Computed values

EAM (force field) predicts that W2Pt2AlCu (P21/m) (-3% biaxial strain in the (001) plane) has a volume of 15 Å³ per atom.
HSE06+D3(BJ) gives HfTiTe4 (P2/m) (remark: doubtful: it includes the strain energy of another functional's geometry) an energy relative to the P2/c structure of 0.320 meV/atom.
MACE-MPA-0+D3(BJ) (machine-learned potential) predicts that tetragonal ordered Hf0.25Zr0.75S2 (P-4m2, #115) has a volume of 20 Å³ per atom.
r²SCAN+D3(BJ) predicts that C4H20Cl6Ir2O6 (P-1) (+3% uniaxial strain along [100]) has a volume of 11 Å³ per atom.
DFT-PBEsol gives orthorhombic Ni7Co2Mn3 (Pmmm, #47) (-2.25% uniaxial strain along [100], other dimensions held) a mean distance to the nearest neighbour of 2.431 Å, a shortest distance from Co to its first shell of neighbours of 2.421 Å and a longest distance from Co to its first shell of neighbours of 2.481 Å.
PBEsol+DMFT gives orthorhombic Co2S (Cmcm, #63) (at 8 GPa) a largest lasting moment of a d shell in the paramagnet of 0.277 μB, a largest instantaneous moment of a d shell of 1.482 μB and a mass enhancement of the quasiparticles of 1.579.
hybrid DFT (HSE06) gives rhombohedral MoV2TiO6 (R3, #146) (remark: doubtful) a net magnetic moment of 0.2 μB per atom.
DFT-PBEsol predicts that orthorhombic ordered Hg0.5Zn0.5Se0.5Te0.5 (Pmn21, #31) (+1% uniaxial strain along [100]) has a volume of 28 Å³ per atom.